Compound	Symmetry	System	Method	Remark	Result
an O vacancy with added Cl near the interface of amorphous La2O3 on amorphous SiO2	-	1.8 Å into the amorphous La2O3 from interface 1	HSE	one site in one model; the defect moves or rebonds away from this site; a lower structure may be missing; includes a wider rearrangement of the stack; not checked against measurements	chlorine binding energy (positive when bound, relative to the free atom) for EF at the top of the valence band of amorphous La2O3 1.01 eV; energy required to remove the Cl atom to a free atom, with the Fermi level at midgap of amorphous La2O3 3.38 eV
rhombohedral BaO3Ti	-	gold-for-barium substitution (Au(Ba))	HSE	spin-orbit coupling matters here, and is left out; less sure for a partly filled d or f shell; the host's gap is unsure	(+/-) thermodynamic transition level above the valence band edge 2.05 eV; (+/-) thermodynamic transition level below the conduction band edge 2.11 eV
cuprite (Cu2O)	-	complex formed by a nitrogen-for-oxygen substitution and a nitrogen-for-oxygen substitution (N(O)–N(O)), charge-state-specific ground-state geometry	r²SCAN	the spin is unsure; one charge would lose its carrier to a band; not checked against measurements	(+/0) thermodynamic transition level above the valence band edge -0.17 eV; pressure derivative of the (+1/0) level position above the valence-band maximum 0 meV/GPa; d(EC − ET)/dp, +1/0 level 18 meV/GPa
bare zinc-blende ZnS(110)	-	etch step *ZnF + HF(g) → *ZnF-F + H (on 1 S) (HF splitting its H-F bond; once the site has reacted with 1 HF), lateral cell area of 1.22 nm²	ωB97M-V//r2SCAN+rVV10	not checked against measurements	E_ads before reaction (negative = bound) -1.20 eV; ΔE from the separated reactants to the product -0.31 eV
alpha-Al2O3	R-3c	calcium-for-aluminum substitution (Ca(Al)), charge +1, spin 1, about C1 symmetry, nucleus: O with 3 Al at 1.86 to 1.95 Å, 1 O at 2.14 Å and 1 Ca at 2.16 Å, 2.14 Å from the atom with the most spin	r2SCAN on HSE06 geometries	-	e²qQ/h for ¹⁷O -5.94 MHz; integrated spin magnetization in the atom's Voronoi volume 0.406 electrons
Pt atom occupying an W site in amorphous W39Si23N38	-	mean of the per-site values	PBEsol on r2SCAN geometries	not checked against measurements; a learned potential made the glass	formation energy of the substitutional atom, bulk Pt and W references -0.08 eV
Al0.25Ga0.75N/Si3N4 heterostructure formed on the polar surfaces of Al0.25Ga0.75N	-	N atom (bonded to 2 Al at 1.88 to 1.97 Å, 1 Si at 1.93 Å and 1 Ga at 2.12 Å; 3.3 Å from the defect's centre; 0.4 Å into the Al0.25Ga0.75N from the interface at the N face (000-1) of Al0.25Ga0.75N) at an N vacancy (charge +1; 3.3 Å into the Al0.25Ga0.75N from the interface at the N face (000-1) of Al0.25Ga0.75N) in a stack	r2SCAN ΔSCF on HSE06 geometries	atoms' shifts narrowly missed their lab check; one small model of the interface	N 1s CLS vs. the mean BE in the defect-free Al0.25Ga0.75N interior 1.00 eV
Cu(110) (clean surface)	-	ordered monolayer of the phosphonic acid C18H39O3P (R-PO(OH)2 → RPO3H* + ½ H2, R = octadecyl), 3.19 × 10¹⁴ molecules/cm², 2 per cell	rev-vdW-DF2	-	tail gauche bond count 0 per cell; mean number of surface anchoring bonds 3 per molecule; mean O_ads–Cu_surf bond length 2.08 Å
β-Ga2O3	C2/m	In on Ga's site next to Zn on Ga's site, charge -1, on the Ga site with 6 O at 1.94 to 2.07 Å	r²SCAN	-	mean Bader charge on 2 Ga atoms at 2.7 Å from the defect centre 2.00 e; Bader effective charge of an individual O atom at a distance of 3.2 Å from the defect center -1.29 e; Bader effective charge of an individual O atom at a distance of 3.3 Å from the defect center -1.29 e; mean Bader charge on 2 O atoms at 3.4 Å from the defect centre -1.30 e; Bader effective charge of an individual Ga atom at a distance of 4.0 Å from the defect center 2.00 e; Bader effective charge of an individual Ga atom at a distance of 4.1 Å from the defect center 2.00 e
reaction Hf(CH3O)(MeCp)2(CH3)* → Hf(MeCp)2(CH3)* + CH3O* on Hf/N-terminated HfN(100)	-	-	RPBE//rev-vdW-DF2	this method puts whole depositions too far uphill	ΔrE for separately adsorbed species 0.13 eV
bare, unpassivated (101) surface of the anatase polymorph of TiO2	-	surface Ti atom (bonded to 5 O, and to N of the adsorbate; 0.6 Å below the adsorbate-free surface's top heavy atom; one of 3 alike) beside the adsorbed product of the step Ta(NMe2)5 → Ta(NMe2)4* + NMe2*, surface coverage 0.86 nm⁻²	HSE06 ΔSCF on r2SCAN+rVV10 geometries	its lab check passed, but had no case like this; its calibration, in a metal, may not carry over; the product may have lower forms; less sure, as electrons probably drifted into a level that the hole pulls down; less sure for a transition metal in a compound	Ti 2p3/2 core ionization energy (relative to the vacuum level of the surface with no adsorbate, calibrated using one experimental peak) 463.37 eV
zircon (O4SiZr)	-	complex formed by a vacancy on the zirconium sublattice and hydrogen at an interstitial site (V(Zr)–H(i)), charge -1, C1 symmetry, local vibrational mode: the 3rd highest of 3, in a phonon gap	RPBE at r2SCAN's lattice	its lab check passed, but had no case like this; may lie within the host's longitudinal optical band	harmonic vibrational frequency 697 cm⁻¹
amorphous gallium-zinc oxide (5:1 Ga:Zn)	-	O atom (bonded to 2 Ga and 1 Zn; 3.46 Å from the defect) at interstitial H (charge -1; as H on metal; nearest metals Ga at 1.6 Å, Ga at 1.7 Å, Ga at 2.8 Å, Ga at 3.0 Å and Ga at 3.1 Å)	LAK on r2SCAN geometries	such values missed their lab check; a learned potential made the glass; usually not the lowest form at this charge	NQCC C_Q for ¹⁷O 5.49 MHz
thermal ALD growth of Ti5Si3 on Si,Ti-terminated Ti5Si3 (0001) with Ti(CH3CH(CH3)O)4 as the first reactant and Si2H6 as the second	-	doses: 10 Pa for 2 s then 100 Pa for 10 s, with 5 s purges	a mean-field microkinetic model on optB88-vdW//rev-vdW-DF2 (worse than guessing on published processes)	this model missed its lab check; the model has no sink for the precursor's carbon, so any that stays limits growth; no growth of Ti5Si3, with solid SiC favoured; that may be false, as this functional puts deposition too far uphill	net growth per cycle (GPC) of Si at 400 °C 0.00 atoms/nm²; net growth per cycle (GPC) of Ti at 400 °C 0.00 atoms/nm²
In-Ga-Zn oxide (amorphous, 2:1:3 metal atomic ratio)	-	12 O atoms (those within 4 Å of the defect) at an O vacancy (charge 0; the missing O was bonded to 1 Ga and 3 Zn; nearest metals Ga at 1.6 Å, Zn at 1.7 Å, Zn at 1.9 Å, Zn at 2.4 Å and Zn at 3.4 Å)	r²SCAN	not checked against measurements; a learned potential made the glass	initial-state ⟨EB(defect) − EB(no defect)⟩ for the O 1s level of the same atoms 0.00 eV
reaction Mo((CH3)3CN)2(N(CH3)2)2* → Mo((CH3)3CN)(N(CH3)2)2* + (CH3)3CN* on Si-terminated tetragonal MoSi2(112) precovered with 19.4 Mo per nm²	-	simulation cell of 1.65 nm² in the surface plane	optB88-vdW//rev-vdW-DF2	the same calculation in rev-vdW-DF2 missed its lab check on clean surfaces' barriers; the clean surface was searched harder than the layer; only an estimate, as no saddle converged; the clean surface's value is doubtful	ΔEa,app (covered − clean), with gas-phase reference states -4.31 eV